Compound & System & Theory & Remark & Energy of the transition state less that on the clean surface, both relative to the gas [eV] \\
\hline
the reaction Ru(Me-amd)2(CO)2* + O* → Ru(Me-amd)(CO)2* + CH3NC(CH3)(O)NCH3* on Ru(10-15) precovered with 5.9 O per nm² & 1.69 nm² cell, Me-amd: N,N'-dimethylacetamidinate & rev-vdW-DF2 & this method missed its lab check on clean surfaces' barriers; the layer rearranges into a higher form than its reference, and a lower one may exist; the search may have missed a lower arrangement of the layer; the path's real top is probably higher; only an estimate, as no saddle converged; it binds differently on the clean surface; the clean surface's cell may differ in width; the clean surface's value is doubtful & 1.25 \\